First-principles data

- substitutional Ag on the Ta site in amorphous Ni50Ta50, average over sites: RPBE on r2SCAN geometries (remark: not checked against measurements; a learned potential made the glass; only 2 sites gave a value) substitution energy (against bulk Ag and bulk Ta) 0.87 eV
- Pt [Fm-3m], unsupported 1.13-nm-thick nanosheet with (111) faces, made, 5 atomic planes, ordered array of 7.5 F adatoms per nm² on the upper surface, at 300 K, current flow in the [1-21] direction: RPBE on rescaled PBEsol geometries (remark: not checked against measurements) ballistic conductance per width (Fermi level shifted by -0.2 eV) 22.9 G₀/nm, ballistic conductance per width (Fermi level shifted by -0.1 eV) 22.3 G₀/nm, ballistic conductance per width (Fermi level shifted by +0.1 eV) 18.4 G₀/nm, ballistic conductance per width (Fermi level shifted by +0.2 eV) 15.9 G₀/nm
- SrO-terminated tetragonal SrTiO3(001), hydroxylated with 3.3 μ2-OH (Sr–OH–Sr) and 3.3 lattice OH nm⁻², etch step *Sr + *OH + HF(g) + HF(g) → *Sr-F + HF(g) + H2O(g) (HF turning OH into H2O, with a second HF as the proton's relay, with its F going to Sr), cell area 1.21 nm²: HSE06-D3(BJ)//r2SCAN+rVV10 (remark: not checked against measurements; other bonds change too; the surface is metastable, as it has a lower form) reaction energy (from the separated reactants to the separated products) 0.00 eV, reaction energy (from the separated reactants to the adsorbed products, before desorption) -2.82 eV
- acetylacetone (enol) adsorbed on AlN(10-10), with one OH on each top Al and one H on each top N, coverage 1.08 per nm², intact: HSE06-D3//r2SCAN+rVV10 (remark: not checked against measurements; the surface is metastable, as it has a lower form) adsorption energy (negative if bound) -0.66 eV
- reaction Co(tmeda)Cl2* → Co(CH3N(CH3)CH2CHN(CH3)CH3)Cl2* + H* on Si-terminated CoSi2(111) precovered with 5.4 CH3 per nm², 1.49 nm² cell, tmeda: tetramethylethylenediamine: harmonic transition-state theory on r2SCAN+rVV10//rev-vdW-DF2 (remark: the same calculation in rev-vdW-DF2 missed its lab check on clean surfaces' barriers; the surface itself rearranges; any barrier to entering the layer is left out; only an estimate, as no saddle converged; may be too fast, as any rise to the separated fragments isn't counted) log10 of the reaction probability per collision from the gas (300 °C, if the layer doesn't block it) -4.0
- InAs [F-43m], under [221] uniaxial tensile stress: r2SCAN strain energy (at 1% tensile strain) 0.7 meV/atom, strain energy (at 2.5% tensile strain) 4.6 meV/atom, strain energy (at 5% tensile strain) 18.0 meV/atom, strain energy (at 7.5% tensile strain) 39.0 meV/atom, strain energy (at 10% tensile strain) 66.5 meV/atom, strain energy (at 12.5% tensile strain) 99.1 meV/atom
- 3C-SiC [F-43m], silver atom occupying a carbon lattice site (Ag_{C}), charge state +3: r2SCAN + T-matrix (remark: not checked against measurements; the defect's scattering is probably a little low; a charged defect's resonance can depend on the cell's size) lowest resonant phonon-scattering frequency (sharp or broad, from the scattering phase shifts) 2.2 THz
- (111)-oriented polar orthorhombic Hf0.5Zr0.5O2 (space group Pca2_1) between short-circuited (0001)-oriented ruthenium electrodes, 6 cation planes thick, ordered alloy, hcp Ru strained to fit the film, abrupt single-domain model, polarization counted from cubic fluorite, with Al in place of the metal of the electrode's first plane at its top interface, at the bottom electrode: PBEsol with a finer k-mesh on r2SCAN+rVV10 geometries (remark: the same calculation in r2SCAN+rVV10 missed its lab check; includes any change in the interface's bonding) change in the electron barrier on polarization switching (pointing away from the electrode minus toward it) -0.27 eV